Simulation summary

Q: What does B3LYP-D4/C-PCM with 12 explicit outer waters give for aqueous [Hf(HO2)(OH)(H2O)5]²⁺ (dodecahedral, singlet, ligand bound by 1 O and 1 OH, protonated at coordinated O; ligand, in any protonation state: peroxide)?
A: The mean bond length from Hf to the ligand's O is 2.108 Å, the mean bond length from Hf to the ligand's OH is 2.265 Å, the mean bond length from Hf to hydroxide is 2.070 Å, the mean bond length from Hf to water is 2.248 Å, the number of hydrogen bonds donated to the outer waters is 11 and the number of hydrogen bonds accepted from the outer waters is 3.